With r2SCAN+rVV10, we obtain for H2 adsorbed on TiN(111) with 1 ML of O in the next N positions and H on 1/3 of the O, holding the O-WF5* left by O-H* + WF6 → O-WF5* + HF (0.93 nm² of surface per supercell) a change in the surface-normal dipole moment per cell on adsorption, positive if its positive end is on the vacuum side of 0.01 e Å, an adsorption-induced change in work function, ΔW of -0.03 eV, a zero-point energy correction to the adsorption energy of 0.05 eV and an adsorption entropy ΔS_ads at 250 °C and 1 bar, harmonic approximation of -64 J/(mol K).
With r2SCAN+rVV10, we obtain for WF6 adsorbed on bare W(110) (1.13 nm² cell) (remark: a lower, reacted state exists) a change in the surface-normal dipole moment per cell on adsorption, positive if its positive end is on the vacuum side of -0.34 e Å, an adsorption-induced change in work function, ΔW of 0.55 eV, a zero-point energy correction to the adsorption energy of 0.01 eV and an adsorption entropy ΔS_ads at 250 °C and 1 bar, harmonic approximation of -174 J/(mol K).
With r2SCAN+rVV10, we obtain for (1,3-cyclohexadiene)(p-cymene)ruthenium adsorbed on hydroxylated monoclinic ZrO2(-111) with 4.5 bridging OH nm⁻² (1.33 nm² of surface per supercell) a change in the surface-normal dipole moment per cell on adsorption, positive if its positive end is on the vacuum side of 0.42 e Å, a zero-point energy correction to the adsorption energy of 0.04 eV and an adsorption entropy ΔS_ads at 250 °C and 1 bar, harmonic approximation of -208 J/(mol K).
Calculations on tricarbonyl(trimethylenemethane)ruthenium adsorbed on bare copper(111) (0.88 nm² of surface per supercell) with r2SCAN+rVV10 (remark: a lower, reacted state exists) yield a change in the surface-normal dipole moment per cell on adsorption, positive if its positive end is on the vacuum side of 0.49 e Å, an adsorption-induced change in work function, ΔW of -1.00 eV, a zero-point energy correction to the adsorption energy of -0.02 eV and an adsorption entropy ΔS_ads at 250 °C and 1 bar, harmonic approximation of -200 J/(mol K).
With r2SCAN+rVV10, we obtain for H2 adsorbed on amorphous Ta2O5 with 4.7 OH per nm², carrying the product of Ru(PhEt)(Et-chd) → RuC8H12* + C8H10* (and then C8H10 leaves to the gas) (1.27 nm² cell) (remark: includes a rearrangement of the surface; one patch of a glass that a learned potential made; the precursor's own reaction is doubtful; the slab has a lower form) a change in the surface-normal dipole moment per cell on adsorption, positive if its positive end is on the vacuum side of -0.31 e Å, a zero-point energy correction to the adsorption energy of 0.16 eV and an adsorption entropy ΔS_ads at 250 °C and 1 bar, harmonic approximation of -126 J/(mol K).
Calculations on tetrakis(ethylmethylamido)hafnium adsorbed on bare Co(0001) (1.47 nm² cell) with r2SCAN+rVV10 yield a change in the surface-normal dipole moment per cell on adsorption, positive if its positive end is on the vacuum side of 1.26 e Å, an adsorption-induced change in work function, ΔW of -1.54 eV, a zero-point energy correction to the adsorption energy of 0.07 eV and an adsorption entropy ΔS_ads at 250 °C and 1 bar, harmonic approximation of -301 J/(mol K).
Calculations on MoOF4 adsorbed on clean distorted cubic-phase TaN(100) (1.54 nm² of surface per supercell) with r2SCAN+rVV10 (remark: a structure isn't fully relaxed; the ideal slab's distortion is peculiar to this cell) yield a change in the surface-normal dipole moment per cell on adsorption, positive if its positive end is on the vacuum side of -1.25 e Å, an adsorption-induced change in work function, ΔW of 1.41 eV, a zero-point energy correction to the adsorption energy of 0.03 eV and an adsorption entropy ΔS_ads at 250 °C and 1 bar, harmonic approximation of -210 J/(mol K).
With r2SCAN+rVV10, we obtain for bis(cyclopentadienyl)cobalt adsorbed on disordered RuO2 layer on Ru(0001), with 3.8 OH per nm² (a model of ruthenium's native oxide) (1.57 nm² cell) (remark: crowded by its periodic images; one patch of a glass that a learned potential made; the adsorbed molecule is an ion) a change in the surface-normal dipole moment per cell on adsorption, positive if its positive end is on the vacuum side of 1.73 e Å, an adsorption-induced change in work function, ΔW of -1.98 eV, a zero-point energy correction to the adsorption energy of 0.17 eV and an adsorption entropy ΔS_ads at 250 °C and 1 bar, harmonic approximation of -207 J/(mol K).
With r2SCAN+rVV10, we obtain for H2 adsorbed on AlN(0001), with NH2 on three in four of the top Al atoms and NH3 on the rest, carrying the product of N-H* + Ru(acac)2(CO)2 → N-Ru(acac)(CO)2* + Hacac (1.00 nm² of surface per supercell) (remark: the polar slab has an unscreened field; the precursor's own reaction is doubtful) a change in the surface-normal dipole moment per cell on adsorption, positive if its positive end is on the vacuum side of 0.00 e Å, a zero-point energy correction to the adsorption energy of 0.06 eV and an adsorption entropy ΔS_ads at 250 °C and 1 bar, harmonic approximation of -78 J/(mol K).
With r2SCAN+rVV10, we obtain for bis(acetylacetonato)dicarbonylruthenium adsorbed on amorphous TiO2 surface bearing 4.1 OH groups per nm² (1.46 nm² of surface per supercell) (remark: a lower, reacted state exists; one patch of a glass that a learned potential made) a change in the surface-normal dipole moment per cell on adsorption, positive if its positive end is on the vacuum side of 0.32 e Å, a zero-point energy correction to the adsorption energy of 0.06 eV and an adsorption entropy ΔS_ads at 250 °C and 1 bar, harmonic approximation of -238 J/(mol K).
With r2SCAN+rVV10, we obtain for H2 adsorbed on a full inhibitor layer of (dimethylamino)dimethyl(octyl)silane (bound by SiMe2(nOct)(NMe2) + H* → SiC10H23* + C2H7N; 0.7 per nm²) on methyl-functionalized amorphous SiO2 (model of SiOCH) with 2.8 Si-CH3/nm² and 1.4 OH/nm² (1.45 nm² of surface per supercell) (remark: one patch of a glass that a learned potential made; the slab may have a lower form) a change in the surface-normal dipole moment per cell on adsorption, positive if its positive end is on the vacuum side of 0.01 e Å, a zero-point energy correction to the adsorption energy of 0.06 eV and an adsorption entropy ΔS_ads at 250 °C and 1 bar, harmonic approximation of -75 J/(mol K).
Calculations on H2 adsorbed on amorphous MoO3 with 4.1 OH per nm² (a model of molybdenum's native oxide), carrying the product of MoOCl4 → MoOCl3* + Cl* (1.46 nm² of surface per supercell) with r2SCAN+rVV10 (remark: one patch of a glass that a learned potential made; the precursor's own reaction is doubtful) yield a change in the surface-normal dipole moment per cell on adsorption, positive if its positive end is on the vacuum side of 0.01 e Å, a zero-point energy correction to the adsorption energy of 0.03 eV and an adsorption entropy ΔS_ads at 250 °C and 1 bar, harmonic approximation of -44 J/(mol K).
Calculations on H2O adsorbed on a full inhibitor layer of bis(dimethylamino)dimethylsilane (bound by SiMe2(NMe2)2 → SiC6H17N2* + ½ H2; 1.2 per nm²) on bare platinum(111) (1.67 nm² of surface per supercell) with r2SCAN+rVV10 yield a change in the surface-normal dipole moment per cell on adsorption, positive if its positive end is on the vacuum side of -0.19 e Å, an adsorption-induced change in work function, ΔW of 0.20 eV, a zero-point energy correction to the adsorption energy of 0.04 eV and an adsorption entropy ΔS_ads at 250 °C and 1 bar, harmonic approximation of -107 J/(mol K).
With r2SCAN+rVV10, we obtain for MoCl5 adsorbed on hydroxylated wurtzite ZnO(0001) (5.6 bridging OH/nm²) (1.08 nm² of surface per supercell) (remark: includes a rearrangement of the surface; the polar slab has an unscreened field) a change in the surface-normal dipole moment per cell on adsorption, positive if its positive end is on the vacuum side of -1.55 e Å, a zero-point energy correction to the adsorption energy of 0.08 eV and an adsorption entropy ΔS_ads at 250 °C and 1 bar, harmonic approximation of -191 J/(mol K).
With r2SCAN+rVV10, we obtain for H2 adsorbed on amorphous WO3 with 4.1 OH per nm² (a model of tungsten's native oxide), carrying the product of O-H* + Mo(cht)(CO)3 → O-Mo(CO)3(cht·H)* (1.46 nm² of surface per supercell) (remark: one patch of a glass that a learned potential made; the precursor's own reaction is doubtful) a change in the surface-normal dipole moment per cell on adsorption, positive if its positive end is on the vacuum side of 0.00 e Å, a zero-point energy correction to the adsorption energy of 0.04 eV and an adsorption entropy ΔS_ads at 250 °C and 1 bar, harmonic approximation of -65 J/(mol K).
With r2SCAN+rVV10, we obtain for MoF6 adsorbed on Si0.5Ge0.5(100)-(2×1), with one H on each dimer atom (1.22 nm² cell) (remark: an electron probably moves on adsorption; one random arrangement of the alloy) a change in the surface-normal dipole moment per cell on adsorption, positive if its positive end is on the vacuum side of -0.69 e Å, a zero-point energy correction to the adsorption energy of -0.02 eV and an adsorption entropy ΔS_ads at 250 °C and 1 bar, harmonic approximation of -131 J/(mol K).
Calculations on H2 adsorbed on amorphous HfO2 with 6.7 OH per nm², carrying the product of Mo(C6H6)2 → Mo(C6H6)* + C6H6 (1.19 nm² cell) with r2SCAN+rVV10 (remark: one patch of a glass that a learned potential made; the precursor's own reaction is doubtful; the reference surface relaxed to a lower form) yield a change in the surface-normal dipole moment per cell on adsorption, positive if its positive end is on the vacuum side of 0.01 e Å and a zero-point energy correction to the adsorption energy of 0.06 eV.
Calculations on H2 adsorbed on amorphous Si3N4 with 4.3 NH2 and 4.3 NH per nm², carrying the product of N-H* + Ru(cymene)(chd) → N-Ru(cymene)(chd·H)* (1.16 nm² of surface per supercell) with r2SCAN+rVV10 (remark: one patch of a glass that a learned potential made; the reference surface relaxed to a lower form; the slab has a lower form) yield a change in the surface-normal dipole moment per cell on adsorption, positive if its positive end is on the vacuum side of -0.02 e Å, a zero-point energy correction to the adsorption energy of 0.09 eV and an adsorption entropy ΔS_ads at 250 °C and 1 bar, harmonic approximation of -93 J/(mol K).
With r2SCAN+rVV10, we obtain for tetrakis(tert-butoxo)hafnium adsorbed on amorphous InGaZnO4 surface bearing 6.9 OH groups per nm² (2.33 nm² of surface per supercell) (remark: includes a rearrangement of the surface; one patch of a glass that a learned potential made; the adsorbed molecule has a nearly broken bond; the slab has a lower form) a change in the surface-normal dipole moment per cell on adsorption, positive if its positive end is on the vacuum side of 0.22 e Å, a zero-point energy correction to the adsorption energy of 0.10 eV and an adsorption entropy ΔS_ads at 250 °C and 1 bar, harmonic approximation of -284 J/(mol K).
Calculations on H2 adsorbed on a full inhibitor layer of bis(dimethylamino)dimethylsilane (bound by SiMe2(NMe2)2 + H* → SiC4H12N* + C2H7N; 2.8 per nm²) on native cobalt oxide, modelled as wurtzite CoO(0001) with 5.7 bridging OH/nm² (1.40 nm² of surface per supercell) with r2SCAN+rVV10 yield a change in the surface-normal dipole moment per cell on adsorption, positive if its positive end is on the vacuum side of 0.00 e Å, a zero-point energy correction to the adsorption energy of 0.03 eV and an adsorption entropy ΔS_ads at 250 °C and 1 bar, harmonic approximation of -50 J/(mol K).
With r2SCAN+rVV10, we obtain for tetrakis(tert-butoxo)hafnium adsorbed on a-Al2O3 (F coverage: 7.2 nm⁻²) (2.22 nm² of surface per supercell) (remark: includes a rearrangement of the surface; one patch of a glass that a learned potential made; the slab has a lower form) a change in the surface-normal dipole moment per cell on adsorption, positive if its positive end is on the vacuum side of 1.59 e Å, a zero-point energy correction to the adsorption energy of 0.17 eV and an adsorption entropy ΔS_ads at 250 °C and 1 bar, harmonic approximation of -303 J/(mol K).
With r2SCAN+rVV10, we obtain for H2 adsorbed on Si(100)-(2×1), with one H on each dimer atom, carrying the product of Si-H* + RuCp2 → Si-Ru(C5H5)* + CpH (1.18 nm² of surface per supercell) a change in the surface-normal dipole moment per cell on adsorption, positive if its positive end is on the vacuum side of 0.00 e Å and a zero-point energy correction to the adsorption energy of 0.01 eV.
Calculations on H2O adsorbed on a full inhibitor layer of butyl(dimethylamino)dimethylsilane (bound by SiMe2(nBu)(NMe2) → SiC8H20N* + ½ H2; 1.9 per nm²) on bare ruthenium(0001) (1.57 nm² of surface per supercell) with r2SCAN+rVV10 yield a change in the surface-normal dipole moment per cell on adsorption, positive if its positive end is on the vacuum side of 0.04 e Å, an adsorption-induced change in work function, ΔW of -0.05 eV, a zero-point energy correction to the adsorption energy of 0.07 eV and an adsorption entropy ΔS_ads at 250 °C and 1 bar, harmonic approximation of -137 J/(mol K).
Calculations on tricarbonyl(trimethylenemethane)ruthenium adsorbed on bare tetragonal W2N(001) in the β-Mo2N structure (1.46 nm² of surface per supercell) with r2SCAN+rVV10 (remark: the adsorbed molecule has a nearly broken bond; the slab has a lower form) yield a change in the surface-normal dipole moment per cell on adsorption, positive if its positive end is on the vacuum side of -0.32 e Å, an adsorption-induced change in work function, ΔW of 0.38 eV, a zero-point energy correction to the adsorption energy of -0.15 eV and an adsorption entropy ΔS_ads at 250 °C and 1 bar, harmonic approximation of -248 J/(mol K).
Calculations on MoCl5 adsorbed on bare β-Mo2N(001) (1.44 nm² of surface per supercell) with r2SCAN+rVV10 (remark: r2SCAN+rVV10's magnetism here may be an artefact; the slab has a lower form) yield a change in the surface-normal dipole moment per cell on adsorption, positive if its positive end is on the vacuum side of -1.06 e Å, an adsorption-induced change in work function, ΔW of 1.31 eV, a zero-point energy correction to the adsorption energy of 0.04 eV and an adsorption entropy ΔS_ads at 250 °C and 1 bar, harmonic approximation of -219 J/(mol K).
Calculations on H2O adsorbed on a full inhibitor layer of acetic acid (bound by AcOH → C2H3O2* + H*; 3.2 per nm²) on clean (001) surface of C54-TiSi2 (1.57 nm² of surface per supercell) with r2SCAN+rVV10 (remark: includes a rearrangement of the surface; the slab has a lower form) yield a change in the surface-normal dipole moment per cell on adsorption, positive if its positive end is on the vacuum side of 0.12 e Å, an adsorption-induced change in work function, ΔW of -0.13 eV, a zero-point energy correction to the adsorption energy of 0.14 eV and an adsorption entropy ΔS_ads at 250 °C and 1 bar, harmonic approximation of -151 J/(mol K).
With r2SCAN+rVV10, we obtain for H2 adsorbed on Cu2O(100) with 5.6 bridging OH per nm² (a model of copper's native oxide), carrying the product of O-H* + Mo(NMe2)4 → O-Mo(NMe2)3* + HNMe2 (1.43 nm² of surface per supercell) a change in the surface-normal dipole moment per cell on adsorption, positive if its positive end is on the vacuum side of -0.04 e Å, a zero-point energy correction to the adsorption energy of 0.06 eV and an adsorption entropy ΔS_ads at 250 °C and 1 bar, harmonic approximation of -79 J/(mol K).
With r2SCAN+rVV10, we obtain for bis(ethylcyclopentadienyl)ruthenium adsorbed on clean TiC(100) (1.21 nm² of surface per supercell) a change in the surface-normal dipole moment per cell on adsorption, positive if its positive end is on the vacuum side of 0.32 e Å, an adsorption-induced change in work function, ΔW of -0.46 eV, a zero-point energy correction to the adsorption energy of -0.01 eV and an adsorption entropy ΔS_ads at 250 °C and 1 bar, harmonic approximation of -190 J/(mol K).
Calculations on bis(cyclopentadienyl)ruthenium adsorbed on bare Ir(111) (1.02 nm² cell) with r2SCAN+rVV10 (remark: crowded by its periodic images; the adsorbed molecule has a nearly broken bond) yield a change in the surface-normal dipole moment per cell on adsorption, positive if its positive end is on the vacuum side of 0.96 e Å, an adsorption-induced change in work function, ΔW of -1.71 eV, a zero-point energy correction to the adsorption energy of -0.03 eV and an adsorption entropy ΔS_ads at 250 °C and 1 bar, harmonic approximation of -197 J/(mol K).
With r2SCAN+rVV10, we obtain for MoOCl4 adsorbed on hydroxylated hexagonal La2O3(0001), with 10.0 OH per nm² (1.20 nm² cell) (remark: includes a surface proton's move; the adsorbed molecule has a nearly broken bond; the slab has a lower form; the surface has many forms, and lower ones may exist) a change in the surface-normal dipole moment per cell on adsorption, positive if its positive end is on the vacuum side of -1.38 e Å and a zero-point energy correction to the adsorption energy of 0.07 eV.
Calculations on HfCl4 adsorbed on Ge(100)-(2×1), with one H on each dimer atom (1.28 nm² cell) with r2SCAN+rVV10 yield a change in the surface-normal dipole moment per cell on adsorption, positive if its positive end is on the vacuum side of -0.27 e Å, a zero-point energy correction to the adsorption energy of 0.01 eV and an adsorption entropy ΔS_ads at 250 °C and 1 bar, harmonic approximation of -161 J/(mol K).